Simulation summary

compound, space group, case, method, result
Ir₄FeMn₅, I4₁md, -, DFT-r2SCAN, average volume per atom 14 Å^3/atom
tavorite LiNiSO₄F, -, -, r2SCAN+U, current spin polarization P (maximized over direction) 0.0 %; maximum altermagnetic splitting ΔE_max 0.00 eV; average AM spin splitting 0.000 eV
Rb2GeBr6, Fm-3m, -, DFT-PBE, average volume per atom 35 Å^3/atom
Pt₂MnTi₃Si₃, Amm2, -, DFT-r2SCAN, net spin moment 0.2 μ_B/atom
ReW₂Ta₅, I4/mmm, spin-unpolarized, DFT-r2SCAN, mass per unit volume 17.91 g/cm3; N(EF) 0.859 per eV per atom
GdB2C, I41/amd, -, DFT-r2SCAN, incompressibility 155 GPa
InNaCs₂H₆, P3̄m1, -, G0W0 with the Bethe-Salpeter equation (from r2SCAN), energy of the lowest-lying direct excitonic state at the G₀W₀+BSE level 3.41 eV; computed exciton binding energy Eb accounted for in the optical band gap 0.41 eV
CrLaN₃, Pm3̄m, -, DFT-PBE, average volume per atom 11 Å^3/atom
GaLiGe₂, C222₁, -, DFT-HSE06, computed bandgap energy 0.5 eV
Nb₂CoS₄, Pc, -, r2SCAN+rVV10, net spin moment 0.0 μ_B/atom
Gd2SnS5, Pbam, -, DFT-PBE, computed bandgap energy 0.1 eV
Hf₂GeH, I4/mcm, -, DFT-r2SCAN, net spin moment 0.0 μ_B/atom
Sn₃Ni₈Mn₃Mg₂, Pm3̄m, -, DFT-r2SCAN, computed bandgap energy 0.0 eV
BiAsBr5Cl, P-1, -, r2SCAN+D4, computed bandgap energy 3.1 eV
BiBO₃, R3m, -, HSE06+D3, computed direct band gap 4.94 eV; mass per unit volume 7.39 g/cm3
CdXe2Br2, P-3m1, -, r2SCAN+D4, mass per unit volume 4.47 g/cm3; decomposition energy (negative if stable) 17 meV per atom